Crystal; System; Functional; Remark; Isotropic aggregate bulk modulus, (KV + KR)/2 [GPa]; Hill average of the shear modulus, μH [GPa]
Hf0.5Zr0.5O2 in the tetragonal P42/nmc phase with 3.12% yttrium and 3.12% phosphorus substitution on the cation sublattice; no applied stress, one SQS realization with cell contents Hf15Zr15YPO64; r2SCAN+rVV10; not checked against measurements; 186; 47